{"formula": "GaN/BYO3 interface", "xc": "DFT-r2SCAN", "remark": "a learned potential made the glass", "density ρ of the insulating film [g/cm3]": 3.87, "high-frequency dielectric constant of the insulator": 3.10}
{"formula": "4H-SiC/Sc0.8Al0.2O1.5 interface", "xc": "DFT-r2SCAN", "remark": "a learned potential made the glass", "density ρ of the insulating film [g/cm3]": 3.49, "high-frequency dielectric constant of the insulator": 3.84}
{"formula": "amorphous Si0.7Y0.3O1.85 on GaN", "xc": "DFT-r2SCAN", "remark": "a learned potential made the glass", "density ρ of the insulating film [g/cm3]": 3.13, "high-frequency dielectric constant of the insulator": 2.60}
{"formula": "GaN/Al0.8Nd0.2O1.5 interface", "xc": "DFT-r2SCAN", "remark": "a learned potential made the glass", "density ρ of the insulating film [g/cm3]": 3.79, "high-frequency dielectric constant of the insulator": 2.90}
{"formula": "amorphous Sc0.7Y0.3O1.5 on 4H-SiC", "xc": "DFT-r2SCAN", "remark": "a learned potential made the glass", "density ρ of the insulating film [g/cm3]": 4.02, "high-frequency dielectric constant of the insulator": 3.95}
{"formula": "amorphous Si0.6Sr0.4O1.6 on GaN", "xc": "DFT-r2SCAN", "remark": "a learned potential made the glass", "density ρ of the insulating film [g/cm3]": 3.24, "high-frequency dielectric constant of the insulator": 2.51}
{"formula": "amorphous Al0.8Hf0.2O1.6 on 4H-SiC", "xc": "DFT-r2SCAN", "remark": "a learned potential made the glass", "density ρ of the insulating film [g/cm3]": 4.43, "high-frequency dielectric constant of the insulator": 2.96}
{"formula": "amorphous Ta2O5 on GaN", "xc": "DFT-r2SCAN", "remark": "a learned potential made the glass", "density ρ of the insulating film [g/cm3]": 6.86, "high-frequency dielectric constant of the insulator": 3.91}